crystal	theory	remark	result
P31c Si3N4(10-10)/P2_1/c LaTaO4(100) interface	r2SCAN+rVV10 with HSE06 band edges	-	valence band offset of Si3N4 with respect to LaTaO4 2.61 eV; conduction band offset of Si3N4 with respect to LaTaO4 3.75 eV
P-3m1 La2O2Se(01-11)/P6_3mc ZnO(10-10) interface	r2SCAN+rVV10 with HSE06 band edges	-	valence band offset of La2O2Se with respect to ZnO 1.40 eV; conduction band offset of La2O2Se with respect to ZnO 2.14 eV
P3_121 GeO2(10-10)/Pnma LaBO3(011) interface	r2SCAN+rVV10 with HSE06 band edges	-	valence band offset of GeO2 with respect to LaBO3 -1.77 eV; conduction band offset of GeO2 with respect to LaBO3 -3.08 eV
R-3m Bi2Se3(0001)/I4/mmm BaO2(110) interface	r2SCAN+rVV10 with HSE06 band edges	-	valence band offset of Bi2Se3 with respect to BaO2 0.0962 eV; conduction band offset of Bi2Se3 with respect to BaO2 -3.54 eV
F-43m ScPtSb(100)/Fm-3m MgSe(100) interface	r2SCAN+rVV10 with HSE06 band edges	-	valence band offset of ScPtSb with respect to MgSe 2.29 eV; conduction band offset of ScPtSb with respect to MgSe 0.528 eV
P6_3/mmc MoS2(0001)/Pnma SrCaGe(001) interface	r2SCAN+rVV10 with HSE06 band edges	-	valence band offset of MoS2 with respect to SrCaGe -0.991 eV; conduction band offset of MoS2 with respect to SrCaGe -0.401 eV
Fm-3m SrSe(100)/P-4m2 AlGaAs2(100) [zincblende (110)] interface	r2SCAN+rVV10 with HSE06 band edges	-	valence band offset of SrSe with respect to AlGaAs2 -0.850 eV; conduction band offset of SrSe with respect to AlGaAs2 0.340 eV
Pnma SnS(100)/R-3m Bi2Se3(0001) interface	r2SCAN+rVV10 with HSE06 band edges	-	valence band offset of SnS with respect to Bi2Se3 1.00 eV; conduction band offset of SnS with respect to Bi2Se3 2.01 eV
Fd-3m La2Hf2O7(110)/Cc Ga2Se3(010) interface	r2SCAN+rVV10 with HSE06 band edges	-	valence band offset of La2Hf2O7 with respect to Ga2Se3 -2.11 eV; conduction band offset of La2Hf2O7 with respect to Ga2Se3 1.74 eV
Pnma LaInO3(110)/Pbcn CaNb2O6(100) interface	r2SCAN+rVV10 with HSE06 band edges	-	valence band offset of LaInO3 with respect to CaNb2O6 -0.0652 eV; conduction band offset of LaInO3 with respect to CaNb2O6 -1.00 eV
I4/mmm Bi2O2Se(103)/R-3m Bi2GeTe4(0001) interface	r2SCAN+rVV10 with HSE06 band edges	-	valence band offset of Bi2O2Se with respect to Bi2GeTe4 -0.306 eV; conduction band offset of Bi2O2Se with respect to Bi2GeTe4 0.299 eV
Fm-3m CsF(100) on Pm-3m CsPbBr3(100)	r2SCAN+rVV10 with HSE06 band edges	-	valence band offset of CsF with respect to CsPbBr3 -4.09 eV; conduction band offset of CsF with respect to CsPbBr3 2.23 eV
R-3c TeO3(01-12) on P4/mbm RbAlF4(001)	r2SCAN+rVV10 with HSE06 band edges	-	valence band offset of TeO3 with respect to RbAlF4 -1.85 eV; conduction band offset of TeO3 with respect to RbAlF4 -8.37 eV
Pm-3m SrZrO3(110)/P2/c MgWO4(110) interface	r2SCAN+rVV10 with HSE06 band edges	-	valence band offset of SrZrO3 with respect to MgWO4 0.947 eV; conduction band offset of SrZrO3 with respect to MgWO4 0.982 eV
P2_13 RuSi(110)/P3_221 SiO2(10-11) interface, fit 2	r2SCAN+rVV10 with HSE06 band edges	-	valence band offset of RuSi with respect to SiO2 4.13 eV; conduction band offset of RuSi with respect to SiO2 -3.04 eV
Fm-3m ScN(100)/P6_3/mmc MoTe2(0001) interface	r2SCAN+rVV10 with HSE06 band edges	-	valence band offset of ScN with respect to MoTe2 0.904 eV; conduction band offset of ScN with respect to MoTe2 0.618 eV
Pnma BaSi2O5(100)/P4_2/n Ag4SiO4(101) interface	r2SCAN+rVV10 with HSE06 band edges	-	valence band offset of BaSi2O5 with respect to Ag4SiO4 -1.91 eV; conduction band offset of BaSi2O5 with respect to Ag4SiO4 2.97 eV
P63/mmc WS2(0001) on Pnma SrCaGe(001)	r2SCAN+rVV10 with HSE06 band edges	-	valence band offset of WS2 with respect to SrCaGe -1.09 eV; conduction band offset of WS2 with respect to SrCaGe -0.444 eV
P-4m2 Ga2AsP(100) [zincblende (110)]/C2/m Al2O3(100) interface	r2SCAN+rVV10 with HSE06 band edges	-	valence band offset of Ga2AsP with respect to Al2O3 2.78 eV; conduction band offset of Ga2AsP with respect to Al2O3 -2.10 eV
I4/mcm TlInSe2(100)/F-43m ZnSe(111)A interface	r2SCAN+rVV10 with HSE06 band edges	-	valence band offset of TlInSe2 with respect to ZnSe 1.22 eV; conduction band offset of TlInSe2 with respect to ZnSe -0.177 eV
P63/mmc MnTe(0001) on R-3m Sb2Te3(0001)	r2SCAN+rVV10 with HSE06 band edges	-	valence band offset of MnTe with respect to Sb2Te3 -0.750 eV; conduction band offset of MnTe with respect to Sb2Te3 0.104 eV
Pnma YCuS2(100)/P4_2/mnm MgF2(110) interface	r2SCAN+rVV10 with HSE06 band edges	-	valence band offset of YCuS2 with respect to MgF2 5.31 eV; conduction band offset of YCuS2 with respect to MgF2 -1.67 eV
P4mm PbTiO3(100) on R-3m TlSbTe2(10-14)	r2SCAN+rVV10 with HSE06 band edges	-	valence band offset of PbTiO3 with respect to TlSbTe2 -1.93 eV; conduction band offset of PbTiO3 with respect to TlSbTe2 0.818 eV
P-3m1 MgCl2(0001)/R-3c Al2O3(0001) interface	r2SCAN+rVV10 with HSE06 band edges	-	valence band offset of MgCl2 with respect to Al2O3 -1.92 eV; conduction band offset of MgCl2 with respect to Al2O3 -3.12 eV
Fm-3m RbH(100)/F-43m InSb(100) interface	r2SCAN+rVV10 with HSE06 band edges	-	valence band offset of RbH with respect to InSb -1.99 eV; conduction band offset of RbH with respect to InSb 1.82 eV
P-43m Cu3VSe4(100)/P4mm BaTiO3(100) interface	r2SCAN+rVV10 with HSE06 band edges	-	valence band offset of Cu3VSe4 with respect to BaTiO3 0.222 eV; conduction band offset of Cu3VSe4 with respect to BaTiO3 -1.37 eV
R-3m Bi2Se3(0001)/F-43m InP(111)B interface	r2SCAN+rVV10 with HSE06 band edges	-	valence band offset of Bi2Se3 with respect to InP 0.453 eV; conduction band offset of Bi2Se3 with respect to InP -0.708 eV
R-3m KLaS2(10-14)/Pnnm In4Te3(010) interface	r2SCAN+rVV10 with HSE06 band edges	-	valence band offset of KLaS2 with respect to In4Te3 -2.07 eV; conduction band offset of KLaS2 with respect to In4Te3 0.908 eV
Pca2_1 HfO2(210)/C2/c Nb2O5(100) interface	r2SCAN+rVV10 with HSE06 band edges	-	valence band offset of HfO2 with respect to Nb2O5 0.688 eV; conduction band offset of HfO2 with respect to Nb2O5 2.62 eV
F-43m TiPtSn(110)/Cc Cu2GeS3(010) interface	r2SCAN+rVV10 with HSE06 band edges	-	valence band offset of TiPtSn with respect to Cu2GeS3 0.427 eV; conduction band offset of TiPtSn with respect to Cu2GeS3 0.403 eV
R-3m RbDyO2(10-11)/I-42d AgInS2(110) interface, fit 2	r2SCAN+rVV10 with HSE06 band edges	4f levels left out	valence band offset of RbDyO2 with respect to AgInS2 -0.339 eV; conduction band offset of RbDyO2 with respect to AgInS2 3.24 eV
Pm-3m BaZrO3(100) on P42/nmc ZrO2(001)	r2SCAN+rVV10 with HSE06 band edges	-	valence band offset of BaZrO3 with respect to ZrO2 1.69 eV; conduction band offset of BaZrO3 with respect to ZrO2 0.673 eV